Simulation summary

| Compound | System | Functional | Remark | Thermochemical threshold at 0 K [eV] |
|---|---|---|---|---|
| the gas-phase ion-pair formation e⁻ + PCl2(SMe) → PCl(SMe)⁺ + Cl⁻ + e⁻ | - | CCSD(T)//ωB97X-D3(BJ) | not checked against measurements | 7.23 |
| gas-phase dissociative electron attachment e⁻ + SiMe3(OtBu) → SiMe2(OtBu) + CH3⁻ | - | PBE0-D3(BJ)//ωB97X-D3(BJ) | not checked against measurements | 3.86 |
| gas-phase dissociative electron attachment e⁻ + SnCl2(PMe3) → SnCl(PMe3)⁻ (as loosely held pieces) + Cl | - | PBE0-D3(BJ)//ωB97X-D3(BJ) | not checked against measurements; a ground state's spin is unsure | 3.42 |
| the gas-phase dissociative ionization e⁻ + HfF4(C2H4) → HfF3(C2H4) + F⁺ + 2 e⁻ | - | r2SCAN-D4//ωB97X-D3(BJ) | not checked against measurements | 23.48 |
| gas-phase dissociative ionization e⁻ + CH2FCH=CH2 → C2H3 + CH2F⁺ + 2 e⁻ | parent molecule: 3-fluoropropene | B2GP-PLYP-D3(BJ)//ωB97X-D3(BJ) | this method's mean absolute error is over its lab check's limit | 13.28 |
| the gas-phase dissociative electron attachment e⁻ + Ta(NEtMe) → Ta⁻ + NEtMe | - | B2GP-PLYP-D3(BJ)//ωB97X-D3(BJ) | not checked against measurements; spin-contaminated; an atom's spin-orbit lowering may be too small | 3.79 |
| gas-phase dissociative electron attachment e⁻ + IrCp(cod) → Ir(cod)⁻ + Cp | cod: 1,5-cyclooctadiene | ωB97M-V//ωB97X-D3(BJ) | not checked against measurements | 4.68 |
| ZrCl₃⁺ + NCO + 2e⁻ channel in electron ionization of gas-phase ZrCl₃(NCO) | - | B2GP-PLYP-D3(BJ)//ωB97X-D3(BJ) | not checked against measurements | 13.03 |